Calculated properties

Formula; Symmetry; Case; Functional; Metastable ε(3−/2−) − E_v [eV]
monoclinic HfO2; P21/c; vacant Hf site; r²SCAN; 1.29